Simulation summary

crystal; space group; case; method; result
FeCo₃; Immm; -; r²SCAN; "unscreened plasma energy of free electrons 7.53 eV; least unscreened plasma energy over polarisations 7.14 eV; lowest plasmon 15.58 eV; plasmonic quality −ε1/ε2 at 633 nm 0.07; sunlight absorbed by an opaque piece 32 %; daylight through a 10 nm film 27 %"
LaGa3; P63/mmc; -; r²SCAN; "permittivity at 633 nm (ε1) -13; permittivity at 633 nm (ε2) 29"
HfZrIn; I4mm; -; r²SCAN; "permittivity at 633 nm (ε1) 5.4; permittivity at 633 nm (ε2) 23"
RhPdAgSn; F-43m; -; r²SCAN; "mean Bader basin volume (Rh) 17.2 Å³; mean Bader basin volume (Pd) 16.5 Å³; mean Bader basin volume (Ag) 15.2 Å³; mean Bader basin volume (Sn) 16.1 Å³"
SrCaMgP₂; Cmc2₁; -; HSE; "calculated least direct gap 2.04 eV; calculated band gap with spin-orbit coupling 1.76 eV"
Cs₃BaCa₂Cl₉; P-3m1; -; r²SCAN+rVV10; "nearest neighbours (Ca–Cl) 2.67 Å; nearest neighbours (Ba–Cl) 2.96 Å; nearest neighbours (Cs–Cl) 3.78 Å"
MnVSbO₆; Pbcn; -; r²SCAN+U shifted to the HSE06 gap; "calculated onset above band gap 0.48 eV; onset of direct absorption at 10 per μm 2.83 eV; direct absorption at 589 nm 0.00 per μm; efficiency of an ideal solar cell 0.5 μm thick by direct absorption 9.6 %"
C₂₄H₂₈Cl₄N₄O₄Pt; P-1; -; r²SCAN+rVV10; "electrons per atom (filled shells, C 2p) 2.8; band centre from the valence band top (filled shells, C 2p) -4.37 eV; electrons per atom (filled shells, O 2p) 4.3; band centre from the valence band top (filled shells, O 2p) -4.12 eV; electrons per atom (filled shells, Cl 3p) 5.4; band centre from the valence band top (filled shells, Cl 3p) -1.52 eV"
Mo₂Rh₅Ir; Amm2; Ir-193 Moessbauer spectrometry; r²SCAN; isomer shift against Ir metal (Ir) 1.02 mm/s
BiRu₂O₇; I2₁2₁2₁; Ru-99 Moessbauer spectrometry; r²SCAN; mean isomer shift against Ru metal 0.03 mm/s
Fr₃CoBr₅; I4/mcm; -; r²SCAN+U+rVV10 shifted to the HSE06 gap; "onset of direct absorption at 1 per μm 4.14 eV; calculated onset above band gap 0.08 eV; onset of direct absorption at 10 per μm 5.11 eV; direct absorption at 589 nm 0.00 per μm; efficiency of an ideal solar cell 0.5 μm thick by direct absorption 0.0 %"
Rb₃CeSc₂Se₆; C2/m; -; r²SCAN+rVV10; site moments (Ce) 1.01 μB
Sc₄SiTeSe₂; P2/m; -; r²SCAN; "mean Bader basin volume (Sc) 11.7 Å³; mean Bader basin volume (Si) 31.1 Å³; mean Bader basin volume (Te) 35.1 Å³; mean Bader basin volume (Se) 30.6 Å³"
Cs₂CaZn₃F₁₂; R-3m; -; r²SCAN; states at the Fermi level 0.27 per eV per atom
K₂Au₃; Immm; -; r²SCAN; "interband ε2 (0.5 eV) 13; interband ε2 (0.75 eV) 3.7; interband ε2 (1 eV) 2.5; interband ε2 (1.25 eV) 10; interband ε2 (1.5 eV) 12; interband ε2 (2 eV) 14"
LiAgIn₂S₄; I-42m; -; r²SCAN; formation energy -0.85 eV/atom